Within PET-OMat-S (machine-learned potential), CaIn2Ge2 (P-3m1) is found to have a C44 of 15.79 GPa, a νH of 0.281, a longitudinal sound velocity vl (polycrystalline) of 3.483 km s⁻¹, a polycrystalline transverse sound velocity of 1.923 km s⁻¹ and a θD from elastic constants of 215.7 K.

the CuTiGe (112̄0) surface (P6₃mc) (8.1 Å thick) was studied in r2SCAN meta-GGA, where its mean distance to the closest neighbouring atom equals 2.466 Å, its separation of the film's two opposite outermost atomic planes equals 6.370 Å and its smallest interatomic separation equals 2.332 Å.